Calculated properties

| Crystal | Space group | Case | Theory | Lowest q = 0 optical phonon frequency ν_opt (minus sign if imaginary) [1/cm] |
|---|---|---|---|---|
| CaScLi2Ga2 | #164 | - | r2SCAN | 92.56 |
| In2Ga2P3As | #115 | - | GFN1-xTB (tight binding) | 32.95 |
| MoRhCu2 | #123 | - | PET-MAD-S 1.6 (machine-learned potential) | 108.0 |
| TiN | - | (111)-plane biaxial strain: +2%, cell clamped out of plane | MEAM (force field) | 510.8 |